Compound; Symmetry; Theory; Remark; Calculated bandgap energy [eV]; lab value
Y3C2I; P-3m1; HSEsol; doubtful: the step to a band edge, which was taken from another method's bands, may not hold here; 1.0; -
sulfur; C2, No. 5; PBE0@PBE; -; 3.5; S (native sulfur, Fddd): band gap 2.6 eV (approximate)